First-principles data

## monoclinic HfO2 (P21/c, no. 14), Al–vacancy complex (Al_Hf–v_O), O site with 3 Hf ligands, mean bond length 2.08 Å, net spin moment 1 μB when the charge is +2 and 0 μB when it is +1, metastable geometry at charge +1
r2SCAN meta-GGA results
remark: one charge would lose its carrier to a band; the host also self-traps holes; from an extrapolated curve; such barriers missed their lab check, and real ones can be far lower
classical capture barrier from the configuration-coordinate curves (hole capture at charge +1): 0.31 eV
Marcus capture barrier (hole capture at charge +1): 0.32 eV